anatase TiO2 (101) (bulk I41/amd, free-standing slab, 6 cation layers), 2×1 cell, bare, doped with 2 Gd for Ti and 1 O vacancy per 39 Å² cell, dopants in the second cation layer
functional: r2SCAN+rVV10
remark: this method missed its lab check
segregation energy referenced to dopants in the middle of the film (negative when segregation is favored): -0.218 eV per Gd

a free-standing (111) film of 6 cation layers cut from polar orthorhombic (Pca21) ZrO2, polar axis c, with 1 × (OH⁻ added on the positive face and H⁺ added on the negative face), doped with 2 Gd for Zr and 1 O vacancy per 46 Å² cell, dopants in the outermost cation layer at the polarization's positive face
functional: r2SCAN+rVV10
remark: this method missed its lab check; includes a lasting rearrangement of the host; the doped film is only metastable with the dopants in the middle
segregation energy referenced to dopants in the middle of the film (negative when segregation is favored): -1.051 eV per Gd

free-standing Hf0.5Zr0.5O2 slab (parent phase: monoclinic P21/c, orientation: (111), cation layers: 6), Hf and Zr in alternate planes, bare, doped with 2 Gd for Hf and 1 O vacancy per 49 Å² cell, dopants in the second cation layer
functional: one-shot HSE06 on r2SCAN+rVV10 orbitals and geometries
remark: the same calculation in r2SCAN+rVV10 missed its lab check
segregation energy referenced to dopants in the middle of the film (negative when segregation is favored): -0.619 eV per Gd